First-principles data

According to r2SCAN, a C(Al) center (4-fold site) in brownmillerite dicalcium aluminate (1-in-8 replacement) (remark: doubtful) has a theoretical largest eigenvalue gap in the neighborhood of the Fermi level of 1.885 eV.

According to r2SCAN, AgInSO [P2/m] has a cell volume per atom of 17.7 Å3/atom.

At the AM05 level, a Fe(Si)[0] center in zirconium iron silicide ZrFe₂Si [Fm-3m] (32-atom supercell, elemental reference states) (remark: doubtful: it includes the strain energy of another functional's geometry) shows a formation energy E_f of 2.75 eV.

According to OFR2, a neutral Zr-on-Si antisite (next to 6 Sc and 3 Zr) in ScZrSi [P-62m] (27-atom cell, from the pure elements) (remark: doubtful: it includes the strain energy of another functional's geometry) has a formation energy E_f of 3.32 eV.

According to PBEsol, Sc₅As₄Se [Immm] has a B_0 of 92 GPa.

According to r2SCANh, KVS₂O₈ [R-3] has a theoretical highest occupied to lowest unoccupied eigenvalue gap of 2.484 eV and a maximum site-projected spin moment of 1.685 μB.

According to r2SCAN+rVV10, a (110)-oriented surface of CaMoO₄ (calcium molybdate) [I4₁/amd] (5.2-Å-thick slab) has a conduction band minimum below the vacuum level of 3.51 eV.

At the r2SCAN+D3(BJ) level, a sheet of PtSe2 [R-3m] (1 layer) shows an energy of cleavage of 0.38 J m⁻².

At the PBEsol level, a film with its surfaces parallel to the (001) planes of titanium oxide Ti₅O₂ (~8 Å thick) shows a work function φ of 3.12 eV.

At the r2SCAN level, an In(Zn) center (site 3 of 3) in MgZn₃Se₃Te [R3m] (1-in-12 replacement) shows an energy of substitution of 1.61 eV.

At the LDA level, B substituting for As (6-fold site) in As2Se3 [C2/m] (1 in 12) (remark: doubtful: it includes the strain energy of another functional's geometry) shows an energy of substitution of 1.22 eV.

At the OFR2 level, Sc7AlN8 [Pmmm] shows a theoretical largest eigenvalue gap in the neighborhood of the Fermi level of 0.200 eV and a theoretical highest occupied to lowest unoccupied eigenvalue gap of 0.200 eV.

According to PBEsol, a Te(Se) center (site 3 of 4) in Cd₂ZnSSe₂ [Pm] (1-in-8 replacement) has an energy of substitution of 0.61 eV.

According to r2SCAN+rVV10, a (10-10)-oriented surface of Ni₂AgIn intermetallic [P-3m1] (14.6-Å-thick slab) has a near-Fermi-level density of states (DOS, window half-width ≈ 0.2 eV) of 0.659 states/eV per atom.

At the r2SCAN+rVV10 level, a (100)-oriented surface of HfRhNiZn intermetallic [I-4m2] (6.0-Å-thick slab) shows a theoretical VBM–CBM gap of 0.00 eV.

According to PBEsol, a V(Zr)[0] center in zirconium manganese boride ZrMn₂B₂ [I4/mmm] (supercell of 25 atoms) has a near-Fermi-level density of states (DOS, window half-width ≈ 0.4 eV) of 0.779 states/eV per atom, a spin polarization near the Fermi level of 31.42 %, a net spin magnetisation per cell of 8.046 μB and a maximum site-projected spin moment of 1.119 μB.

According to HSE06, a (110)-oriented surface of Ti₄Rh₅Al intermetallic [P4/mmm] (6.2-Å-thick slab) (remark: doubtful: it includes the strain energy of another functional's geometry) has a surface energy σ of 2.14 J m⁻².

According to PBEsol, a V(Ga)[0] center (next to 4 N) in Ga₃N₂P [I-4m2] (30-atom supercell, elemental reference states) has a formation energy E_f of 4.63 eV.

According to PBEsol, the scandium titanium manganese phosphide Sc₂Ti₃Mn₃P₄ [Pmm2] has a near-Fermi-level density of states (DOS, window half-width ≈ 0.4 eV) of 0.620 states/eV per atom, a spin polarization near the Fermi level of 9.32 % and a maximum site-projected spin moment of 2.989 μB.

According to r2SCAN, AuCu₄ intermetallic [I4/mmm] has a formation energy per atom of 0.00 eV per atom.

According to HSE06, a Nᵢ[0] center in platinum selenide Pt₃Se₄ [R-3m] (supercell of 28 atoms) has a near-Fermi-level density of states (DOS, window half-width ≈ 0.4 eV) of 0.303 states/eV per atom.

According to r2SCAN, MgWRh₂ intermetallic [P4/mmm] has a cell volume per atom of 14.7 Å3/atom.

According to HSE06, the (110) surface of MoPd2Ge3 [Pmc21] (10.0 Å film) has a work function φ of 4.65 eV.

According to HSE06, the (010) Hf₃NbCN₂ surface [Imm2] (4.5-Å-thick slab) (remark: doubtful: it includes the strain energy of another functional's geometry) has a surface energy σ of 1.59 J m⁻².

According to PBEsol, an Ag(Zn) center in calcium zinc oxide CaZnO₂ [P3₁21] (1-in-9 replacement) has a theoretical largest eigenvalue gap in the neighborhood of the Fermi level of 1.790 eV and a theoretical highest occupied to lowest unoccupied eigenvalue gap of 0.236 eV.

At the r2SCAN+SOC level, a Fe(Co) center in SrCo₂Ga₉ intermetallic [P6/mmm] (1-in-4 replacement) shows a near-Fermi-level density of states (DOS, window half-width ≈ 0.4 eV) of 0.227 states/eV per atom.

At the LDA level, a (001)-oriented surface of CrNi₄ intermetallic [I4/m] (6.9-Å-thick slab) shows a total magnetic moment per atom of 0.31 μ_B/atom.

At the WC level, Ni₂AgSn intermetallic [Ama2] (remark: doubtful: it includes the strain energy of another functional's geometry) shows a formation energy per atom of 0.04 eV per atom.

At the DD-RSH-CAM level, CdHgZnS3 [Pmm2] shows a theoretical largest eigenvalue gap in the neighborhood of the Fermi level of 2.090 eV and a theoretical highest occupied to lowest unoccupied eigenvalue gap of 2.090 eV.

At the r2SCAN+rVV10 level, a V(Fe)[0] center in lithium lanthanum iron oxide LiLa₂FeO₆ [R-3] (supercell of 40 atoms) (remark: not the ground state) shows a net spin magnetisation per cell of 14 μB and a maximum site-projected spin moment of 2.448 μB.

According to PBEsol, Au substituting for Hg in CdHgOSe [Pca21] (1 in 8) has a near-Fermi-level density of states (DOS, window half-width ≈ 0.4 eV) of 0.165 states/eV per atom.

At the WC level, a V(Fe)[0] center (next to 6 Fe and 2 Rh) in Fe₇Rh intermetallic [Im-3m] (supercell of 32 atoms) shows a near-Fermi-level density of states (DOS, window half-width ≈ 0.4 eV) of 0.974 states/eV per atom, a spin polarization near the Fermi level of -4.32 %, a net spin magnetisation per cell of 71.74 μB and a maximum site-projected spin moment of 2.613 μB.